Calculated properties

rhombohedral MgCu2S2 in R-3m
functional: DFT-HSE06
calculated density: 4.481 g/cm3
mean nearest-neighbour distance: 2.426 Å
lattice parameter a: 3.769 Å
unit-cell parameter c: 19.47 Å
average S-site bond length (7 nearest neighbors): 2.518 Å

CdHg2ZnTe2S2 in Cm
functional: Stillinger-Weber (force field)
bulk modulus K: 59 GPa